NiPdTe3 in Pm was studied in DFT (r2SCAN), where its plasma frequency equals 3.60 eV, its rms Fermi velocity equals 4.93 ×10⁵ m/s, its resistivity times mean free path equals 20.2 ×10⁻¹⁶ Ω m², its lowest plasma frequency equals 2.57 eV, its highest plasma frequency equals 4.12 eV and its resistivity times mean free path along best axis equals 16.1 ×10⁻¹⁶ Ω m².